- Nb2MoOs (space group Fm-3m): r2SCAN meta-GGA density 12.03 g/cm³, energy above competing phases -82 meV/atom, cohesive energy 6.97 eV/atom, states at Fermi level 0.327 per eV per atom
- Rb2AgTaS4 (space group Fddd): DFT (PBE) density 3.87 g/cm³, energy above competing phases -32 meV/atom, cohesive energy 4.13 eV/atom
- Rb5Ni2Pd3F15 (space group P4/mmm): r2SCAN+U density 5.10 g/cm³, energy above competing phases 9 meV/atom
- trirutile ZnTa2O6: r2SCAN meta-GGA density 8.42 g/cm³, energy above competing phases 7 meV/atom, cohesive energy 6.61 eV/atom
- La2GeI2 (space group R-3m): r2SCAN+rVV10 density 5.35 g/cm³, energy above competing phases -16 meV/atom, cohesive energy 4.58 eV/atom
- Fe7Co5Ga4 (space group P-43m): DFT (PBE) density 8.53 g/cm³, energy above competing phases 26 meV/atom, cohesive energy 4.54 eV/atom, states at Fermi level 0.88 per eV per atom
- SrMn2O4 (space group C2221): r2SCAN+U+rVV10 density 5.32 g/cm³, energy above competing phases 33 meV/atom
- NaVF6 (space group Fm-3m): r2SCAN+U density 2.34 g/cm³, energy above competing phases -98 meV/atom